compound  case  functional  remark  Si 2p3/2 binding energy (referenced to the vacuum level of the adsorbate-free surface, calibrated to one measured line) [eV]  Si 2p3/2 binding energy shift relative to the substrate peak [eV]
Si(100)-(2×1) with two H atoms per dimer, one at each end  Si atom (in F2Si; bonded to 2 F, and to 2 Si of the surface) of reacted SiF2 (inserted into a surface Si-Si bond), coverage 0.85 per nm²  PBEsol ΔSCF on r²SCAN+rVV10 geometries  its lab check passed, but had no case like this; other products may be lower  106.19  2.20
dried amorphous SiO2, with strained, exposed Si and 1.4 free OH per nm²  surface Si atom (bonded to 4 O, and to O of the adsorbate; 1.5 Å below the adsorbate-free surface's top heavy atom) beside intact adsorbed acetone, coverage 0.69 per nm²  PBEsol ΔSCF on r²SCAN+rVV10 geometries  its lab check passed, but had no case like this; one small patch, and a learned potential made the glass; the surface is metastable, as it has a lower form; at best metastable, as a reacted form is lower  109.21  0.64